r2SCAN gives a neutral Ni vacancy defect (Vac_Ni) (site 1 of 5) in MnNi14As in P4/mmm, #123 (32-atom simulation cell) a density of states within about 0.4 eV of the Fermi energy of 0.923 states/eV per atom, a spin polarization P close to the Fermi level of -60.04 % and a maximum atom-resolved spin moment of 3.631 μB.